Calculated properties

monoclinic LiHCl2 [Cm] was studied in r²SCAN+rVV10, where its mean Bader charge on lithium atoms equals 0.90 e, its mean Bader charge on hydrogen atoms equals 0.39 e and its mean Bader charge on chlorine atoms equals -0.64 e. Within r²SCAN+rVV10, monoclinic HgAl2Cl8 [C2/c] is found to have a mean Bader charge on mercury atoms of 0.98 e, a mean Bader charge on aluminum atoms of 2.45 e and a mean Bader charge on chlorine atoms of -0.74 e. monoclinic Sr2Sn(OH)8 [P2_1/c] was studied in r²SCAN+rVV10, where its mean Bader charge on strontium atoms equals 1.67 e, its mean Bader charge on tin atoms equals 2.58 e, its mean Bader charge on oxygen atoms equals -1.32 e and its mean Bader charge on hydrogen atoms equals 0.58 e. Within DFT (r2SCAN), Hf2N2S [Immm] is found to have a mean Bader charge on hafnium atoms of 2.41 e, a mean Bader charge on nitrogen atoms of -1.75 e and a mean Bader charge on sulfur atoms of -1.32 e.